Computed values

When Nb2Co (I4/mcm) is calculated with PET-OMat-S (machine-learned potential), the enthalpy of formation is -0.15 eV per atom. When AgCuZnSnTe₄ (I4̄, #82) is calculated with MACE-MPA-0 (machine-learned potential), the enthalpy of formation is -0.25 eV per atom. When NiO₂F (C222₁, #20) is calculated with RPA@r2SCAN, the enthalpy of formation is -0.71 eV per atom. We ran DFT (LDA) on the W-Ag compound W₃Ag (Immm, #71) (remark: doubtful: it includes the strain energy of another functional's geometry) and found that its enthalpy of formation is 0.54 eV per atom. We ran rVV10 on AuTlI2Br2 (C2/c) and found that its enthalpy of formation is -0.62 eV per atom. We ran DFT-PBEsol on the Pd-Zn-In compound PdZnIn₄ (P4/mmm, #123) and found that its enthalpy of formation is -0.20 eV per atom. When the Cu-Pd-Ag compound CuPdAg₄ (C2/m, #12) is calculated with optB86b-vdW (remark: doubtful: it includes the strain energy of another functional's geometry), the enthalpy of formation is 0.00 eV per atom. We ran DFT (LDA) on Zn3Ga2O6 (R3m) (remark: doubtful: it includes the strain energy of another functional's geometry) and found that its enthalpy of formation is -1.93 eV per atom. We ran DFT (r2SCAN) on MoCu2 (Fd-3m) and found that its enthalpy of formation is 0.21 eV per atom. When barium hafnium sulfide (Ba₂HfS₄) (I4/mmm, #139) is calculated with DFT-PBEsol, the enthalpy of formation is -1.99 eV per atom. When titanium niobium germanide (Ti₂NbGe₆) (C222, #21) is calculated with DFT (r2SCAN), the enthalpy of formation is -0.38 eV per atom. As measured, Ni3C (hexagonal, R-3c) has a formation enthalpy of 36 kJ/mol, or 0.0933 eV/atom (298 K). We ran hybrid DFT (HSE06) on nickel carbide (R3̄c, #167) and found that its enthalpy of formation is 0.12 eV per atom. We ran DFT-PBEsol on the V-Mn-Al compound VMnAl₂ (F4̄3m, #216) and found that its enthalpy of formation is -0.26 eV per atom. We ran PBEsol+SOC on AuGaTe2 (I-42d) and found that its enthalpy of formation is -0.16 eV per atom. We ran MACE-MPA-0 (machine-learned potential) on copper phosphide (Cu₄P) (I4/m, #87) and found that its enthalpy of formation is 0.02 eV per atom. When ordered Hf₁.₅Ti₀.₅CN (Cmmm, #65) is calculated with DFT (r2SCAN), the enthalpy of formation is -1.54 eV per atom. We ran DFT (r2SCAN) on Ca₂Pd₂CoNiP₄ (C222, #21) and found that its enthalpy of formation is -0.85 eV per atom. When ordered K₀.₅Na₀.₅AuSe (Amm2, #38) is calculated with r2SCAN+D3(BJ), the enthalpy of formation is -0.74 eV per atom. We ran PET-OMAD-S (machine-learned potential) on YAgS2 (P2/m) and found that its enthalpy of formation is -1.37 eV per atom. We ran hybrid DFT (HSE06) on Ti₄GaC₂P (P6̄m2, #187) and found that its enthalpy of formation is -1.02 eV per atom. When the Lu-Zn-Al compound LuZnAl (Imma, #74) is calculated with r2SCAN+SOC, the enthalpy of formation is -0.47 eV per atom. We ran DFT (r2SCAN) on HIrS₂ (P3m1, #156) and found that its enthalpy of formation is -0.37 eV per atom. We ran DFT-PBEsol on chalcopyrite MgSnP₂ and found that its enthalpy of formation is -0.29 eV per atom. We ran SevenNet-l3i5 (machine-learned potential) on copper silver mercury iodide (CuAgHgI₄) (I4̄, #82) and found that its enthalpy of formation is -0.37 eV per atom. We ran PET-MAD-S 1.6 (machine-learned potential) on the Ti-Ru-Ir-Al compound Ti₂Ru₃IrAl₂ (I4̄m2, #119) and found that its enthalpy of formation is -0.97 eV per atom. When Hf2PbGeO8 (Cmm2) is calculated with DFT (r2SCAN), the enthalpy of formation is -2.50 eV per atom. When PbGe5C2 (Pmm2) is calculated with PET-OMAD-S (machine-learned potential), the enthalpy of formation is 0.54 eV per atom. We ran PET-OMAD-S (machine-learned potential) on magnesium aluminum hafnium nitride (MgAl₂HfN₄) (P2/m, #10) and found that its enthalpy of formation is -1.42 eV per atom. When the Ba-Pd compound BaPd (P6₃/mmc, #194) is calculated with MACE-MPA-0 (machine-learned potential), the enthalpy of formation is -0.53 eV per atom. We ran PET-OMAD-S (machine-learned potential) on HfNb3Ti2N6 (P3m1) and found that its enthalpy of formation is -1.62 eV per atom. When ordered Ga₀.₈In₀.₂ (C2/m, #12) is calculated with DFT (r2SCAN), the enthalpy of formation is 0.05 eV per atom. When calcium gallium germanide (Ca₂Ga₃Ge) (Cm, #8) is calculated with BLYP (remark: doubtful: it includes the strain energy of another functional's geometry), the enthalpy of formation is -0.44 eV per atom.